Simulation summary

compound; symmetry; case; method; atomic volume [A^3/atom]
Ni3Ag2In; #5; 20 GPa; DFT (LDA); 12.4